Simulation summary

When Po in R-3m is calculated with DFT-PBEsol, the bulk modulus B is 49 GPa.
When HgAgLa2 in Fm-3m is calculated with SG4, the bulk modulus B is 57 GPa.